[r2SCAN meta-GGA] La2Rh3AgSb4 (No. 115): average interband ε₂ between 800 and 2500 nm = 25
[r2SCAN meta-GGA] Y2MgRh4Si3 (No. 115): unscreened Drude plasma energy = 3.90 eV, smallest eigenvalue of the unscreened plasma frequency tensor = 3.46 eV, lowest-energy plasmon = 17.47 eV, plasmonic figure of merit −ε′/ε″ at 633 nm = 0.00, absorptance averaged over the solar spectrum in the opaque limit = 41 %, visible light transmission (VLT) through a 10 nm film = 27 %
[r²SCAN+rVV10] RbLiNpBr6 (No. 163): distance between the nearest lithium and bromine atoms = 2.74 Å, distance between the nearest neptunium and bromine atoms = 2.77 Å, distance between the nearest rubidium and bromine atoms = 3.36 Å
[r2SCAN meta-GGA] Ba3Al10GeO20 (No. 12): elastic modulus c11 = 211 GPa, elastic modulus c12 = 86.6 GPa, elastic modulus c13 = 84.5 GPa, elastic modulus c22 = 232 GPa, elastic modulus c23 = 103 GPa, elastic modulus c33 = 236 GPa